[r2SCAN] Cu2Al3 (P-3m1), N–vacancy defect pair (N_i–Vac_Al), V_Al on the 1a site (remark: not checked against measurements; a lower pair with a displaced host atom isn't counted; only metastable, as the same atoms are lower as a pair): formation energy relative to the most stable N site in the extreme Cu-rich limit, where a native defect has zero formation energy = 1.21 eV, formation energy relative to the most stable N site in the extreme Al-rich limit, where a native defect has zero formation energy = 1.92 eV, relative formation energy of N (most stable site = 0) at chemical potentials midway between the two limits = 1.52 eV
[RPBE] Zr4Al3 (P6/mmm), interstitial N next to a vacancy of Al (remark: not checked against measurements): formation energy relative to the most stable N site in the extreme Zr-rich limit, where a native defect has zero formation energy = 0.45 eV, formation energy relative to the most stable N site in the extreme Al-rich limit, where a native defect has zero formation energy = 2.03 eV, relative formation energy of N (most stable site = 0) at chemical potentials midway between the two limits = 1.24 eV